Computed values

With r2SCANh, we obtain for CsMoNaO$_{4}$ (space group Cc, monoclinic) a net magnetic moment μ of 0.00 Bohr magnetons per atom.
With r²SCAN, we obtain for La$_{2}$MoO$_{6}$ (space group C2/c, monoclinic) a net magnetic moment μ of 0.00 Bohr magnetons per atom.